Compound & Symmetry & System & Functional & Remark & Result \\
\hline
PbSnLi$_4$I$_8$ & P$\bar{1}$ & - & HSE06 & doubtful: it includes the strain energy of another functional's geometry & energy of mixing from Li2SnI4 and Li2PbI4 in the C2/m structure 0.201 meV/atom \\
La2Rh2Pd & P4/mbm & (101) surface, 5.1 Å film & PET-OMat-S (machine-learned potential) & - & surface energy 0.87 J/m2 \\
MgIn7 & Fm-3m & Cd substituting for Mg, 1 in 4 & MS1 & doubtful: it includes the strain energy of another functional's geometry & substitution energy 0.49 eV \\
Cu$_3$Ag & P4/mmm & neutral point defect V$_\text{Ag}$, supercell size: 32 atoms, chemical potential limit: Cu-rich & r2SCAN & - & formation energy 1.08 eV \\
AgScTe$_2$ & P2/m & neutral point defect V$_\text{Te}$ (site 2 of 2), 32-atom host supercell & HSE06 & - & theoretical widest gap near the Fermi level 1.083 eV; theoretical gap between filled and empty levels 1.083 eV \\
CuGe2As3 & Cm & S substituting for As (next to 2 Cu and 2 Ge), 1 in 15 & r2SCAN+SOC & - & density of states within about 0.4 eV of the Fermi level 0.172 states/eV per atom \\
In$_2$Rh$_3$Ti & P4/mmm & point defect Hf$_\text{Ti}$, on 1 of 4 sublattice sites & r2SCAN & - & lattice constant a 3.124 Å; lattice constant c 9.974 Å; mean distance from the doped site to its 8 nearest neighbours 2.691 Å; change in volume per atom 1.293 % \\
InPt$_3$Rh & Cmcm & (001) surface plane, thickness t = 5.9 Å & HSE06 & - & work function 5.09 eV \\